First-principles data

| compound | space group | case | theory | result |
|---|---|---|---|---|
| Al2SeSCl2 | Pm, no. 6 | - | MN12-SX | theoretical lowest direct band-gap energy E_dir 4.873 eV; mh* (harmonic average over directions) 0.697 m_e; median optical transition energy E_med 8.868 eV |
| Ga6Zr | Fm-3m, no. 225 | - | PBEsol | electronic density of states near the Fermi level (within about 0.2 eV) 0.456 states/eV per atom |
| In4N2PAs | P3m1, no. 156 | - | MS-PBEl | electronic density of states near the Fermi level (within about 0.2 eV) 0.115 states/eV per atom |
| Cd5Mg2S5Se2 | Cm, no. 8 | - | TASK | mh* (harmonic average over directions) 0.617 m_e; median optical transition energy E_med 7.677 eV |
| Pd4Pt2La2B | I4/mmm, no. 139 | (001)-plane biaxial strain: +2% | PBEsol | V/N 17.2 Å³ per atom |
| InPS2 | R-3m | - | MACE-MPA-0 (machine-learned potential) | lowest q = 0 optical phonon frequency ν_opt (minus sign if imaginary) -231.0 cm-1 |
| Ti4Cu2Co | R-3m, no. 166 | - | PBEsol | V/N 14.4 Å³ per atom |
| ZnGeO3 | R-3 | - | PBEsol | V/N 10.1 Å³ per atom |